First-principles data

When Sc2Fe2Ge2C (C2/m) is calculated with r2SCAN meta-GGA, the number of 4p electrons per germanium atom in filled states is 3.2, the barycentre of the filled part of the Ge 4p band referenced to the Fermi energy is -3.37 eV, the number of 2p electrons per carbon atom in filled states is 3.5 and the barycentre of the filled part of the C 2p band referenced to the Fermi energy is -3.68 eV.

When Rb3Tb3NpS8 (R-3m) is calculated with r2SCAN+rVV10, the number of 3p electrons per sulfur atom in filled states is 4.8 and the normalized first moment of the occupied S 3p projected density of states about the VBM is -2.04 eV.

We ran r2SCAN+U on LiFe(AsO4)(OH) (P-1) and found that its number of 3d electrons per iron atom in filled states is 5.6, its normalized first moment of the occupied Fe 3d projected density of states about the VBM is -5.51 eV, its number of 1s electrons per hydrogen atom in filled states is 0.3, its normalized first moment of the occupied H 1s projected density of states about the VBM is -5.47 eV, its number of 4s electrons per arsenic atom in filled states is 0.5 and its normalized first moment of the occupied As 4s projected density of states about the VBM is -8.59 eV.

When Zr3Ti3NiAs2 (P-62m) is calculated with r2SCAN meta-GGA, the number of 4d electrons per zirconium atom in filled states is 3.3, the barycentre of the filled part of the Zr 4d band referenced to the Fermi energy is -1.94 eV, the number of 3d electrons per titanium atom in filled states is 2.9, the barycentre of the filled part of the Ti 3d band referenced to the Fermi energy is -1.38 eV, the number of 3d electrons per nickel atom in filled states is 8.7 and the barycentre of the filled part of the Ni 3d band referenced to the Fermi energy is -2.68 eV.

We ran r2SCAN+U on CrV6Sb3O24 (R3) and found that its number of 5p electrons per antimony atom in filled states is 1.0, its normalized first moment of the occupied Sb 5p projected density of states about the VBM is -5.66 eV, its number of 2p electrons per oxygen atom in filled states is 4.8 and its normalized first moment of the occupied O 2p projected density of states about the VBM is -2.88 eV.

We ran r2SCAN+rVV10 on Ba3S4Br2 (C2/c) and found that its number of 5p electrons per barium atom in filled states is 6.0, its normalized first moment of the occupied Ba 5p projected density of states about the VBM is -12.32 eV, its number of 3p electrons per sulfur atom in filled states is 4.8, its normalized first moment of the occupied S 3p projected density of states about the VBM is -2.36 eV, its number of 4p electrons per bromine atom in filled states is 5.8 and its normalized first moment of the occupied Br 4p projected density of states about the VBM is -2.66 eV.

We ran r2SCAN meta-GGA on Th4Sb3N4 (Amm2) and found that its number of 6d electrons per thorium atom in filled states is 1.9, its barycentre of the filled part of the Th 6d band referenced to the Fermi energy is -3.09 eV, its number of 5f electrons per thorium atom in filled states is 0.6, its barycentre of the filled part of the Th 5f band referenced to the Fermi energy is -2.05 eV, its number of 5s electrons per antimony atom in filled states is 1.7 and its barycentre of the filled part of the Sb 5s band referenced to the Fermi energy is -8.98 eV.

We ran r2SCAN+U on CsBa2Ti2F11 (I-4m2) and found that its number of 5p electrons per cesium atom in filled states is 6.0, its normalized first moment of the occupied Cs 5p projected density of states about the VBM is -8.44 eV, its number of 5p electrons per barium atom in filled states is 6.0, its normalized first moment of the occupied Ba 5p projected density of states about the VBM is -12.98 eV, its number of 3d electrons per titanium atom in filled states is 2.0 and its normalized first moment of the occupied Ti 3d projected density of states about the VBM is -3.74 eV.